First-principles data

amorphous In-Ga-O with In:Ga = 1:5, Ga atom (bonded to 5 O at 1.87 to 2.14 Å), quenched structure 3, no defects
functional: LAK on r2SCAN geometries
remark: such values missed their lab check; a learned potential made the glass
quadrupole coupling C_Q of ⁷¹Ga: -19.2 MHz

In-Ga-Zn oxide (amorphous, 2:3:1 metal atomic ratio), Ga atom (bonded to 4 O; 3.54 Å from the defect) at an O vacancy (charge +2; the missing O was bonded to 2 Ga and 1 Zn; nearest metals Ga at 2.0 Å, Zn at 2.1 Å, Zn at 2.7 Å, Ga at 3.2 Å and Ga at 3.2 Å)
functional: DFT-r2SCAN
remark: such values missed their lab check; a learned potential made the glass; includes a lasting rearrangement of the glass
quadrupole coupling C_Q of ⁷¹Ga: 19.4 MHz
field-gradient asymmetry η: 0.74

In-Ga-Zn oxide (amorphous, 1:4:1 metal atomic ratio), Ga atom (bonded to 4 O at 1.83 to 1.90 Å), quenched structure 8, no defects
functional: r2SCAN with semicore states
remark: such values missed their lab check; a learned potential made the glass
quadrupole coupling C_Q of ⁷¹Ga: 12.9 MHz

amorphous Ga-Zn-O with Ga:Zn = 5:1, Ga atom (bonded to 4 O at 1.81 to 1.88 Å) (the 3rd highest in coupling of 3 such), quenched structure 5, no defects
functional: r2SCAN with semicore states
remark: such values missed their lab check; a learned potential made the glass
quadrupole coupling C_Q of ⁷¹Ga: 17.7 MHz

amorphous In-Ga-O with In:Ga = 1:2, Ga atom (bonded to 4 O at 1.82 to 1.88 Å) (the lower in coupling of 2 such), quenched structure 8, no defects
functional: LAK on r2SCAN geometries
remark: such values missed their lab check; a learned potential made the glass
quadrupole coupling C_Q of ⁷¹Ga: 12.5 MHz

amorphous Ga-Zn oxide (Ga:Zn = 2:1), Ga atom (bonded to 4 O at 1.82 to 1.86 Å) (the highest in coupling of 4 such), defect-free, quenched sample 8
functional: r2SCAN with semicore states
remark: such values missed their lab check; a learned potential made the glass
quadrupole coupling C_Q of ⁷¹Ga: 17.8 MHz

amorphous Ga-Zn-O with Ga:Zn = 1:1, Ga atom (bonded to 4 O; 3.38 Å from the defect) at interstitial H (charge -1; as H on metal; nearest metals Ga at 1.6 Å, Zn at 2.1 Å, Ga at 2.9 Å, Zn at 3.0 Å and Zn at 3.3 Å)
functional: HSE06 on r2SCAN geometries
remark: such values missed their lab check; a learned potential made the glass; usually not the lowest form at this charge
quadrupole coupling C_Q of ⁷¹Ga: 22.0 MHz

In-Ga-Zn oxide (amorphous, 1:2:1 metal atomic ratio), Ga atom (bonded to 4 O; 3.23 Å from the defect) at an O vacancy holding one H (charge +1; as H on metal; the missing O was bonded to 1 In, 1 Ga and 1 Zn; nearest metals Zn at 2.0 Å, Ga at 2.0 Å, In at 2.9 Å, Ga at 3.1 Å and Ga at 3.2 Å)
functional: HSE06 on r2SCAN geometries
remark: such values missed their lab check; a learned potential made the glass
quadrupole coupling C_Q of ⁷¹Ga: 14.5 MHz

In-Ga-Zn oxide (amorphous, 2:1:2 metal atomic ratio), Ga atom (bonded to 4 O; 3.54 Å from the defect) at an O vacancy (charge +2; the missing O was bonded to 2 In, 1 Ga and 1 Zn; nearest metals Ga at 1.6 Å, Zn at 1.9 Å, In at 2.5 Å, In at 2.7 Å and In at 3.3 Å)
functional: DFT-r2SCAN
remark: such values missed their lab check; a learned potential made the glass; includes a lasting rearrangement of the glass
quadrupole coupling C_Q of ⁷¹Ga: -22.5 MHz
field-gradient asymmetry η: 0.77

Ga2O3 with an amorphous structure, Ga atom (bonded to 5 O; 2.98 Å from the defect) at an O vacancy (charge 0; the missing O was bonded to 3 Ga; nearest metals Ga at 1.4 Å, Ga at 1.8 Å, Ga at 2.2 Å, Ga at 2.8 Å and Ga at 3.0 Å)
functional: DFT-r2SCAN
remark: such values missed their lab check; a learned potential made the glass
quadrupole coupling C_Q of ⁷¹Ga: 14.3 MHz
field-gradient asymmetry η: 0.87

amorphous Ga-Zn oxide (Ga:Zn = 1:5), Ga atom (bonded to 4 O; 3.32 Å from the defect) at an O vacancy holding two H (charge +2; as one H on metal and a hydroxyl; the missing O was bonded to 2 Ga and 1 Zn; nearest metals Ga at 1.7 Å, Zn at 2.0 Å, Ga at 2.9 Å, Zn at 3.0 Å and Ga at 3.3 Å)
functional: HSE06 on r2SCAN geometries
remark: such values missed their lab check; a learned potential made the glass
quadrupole coupling C_Q of ⁷¹Ga: -23.6 MHz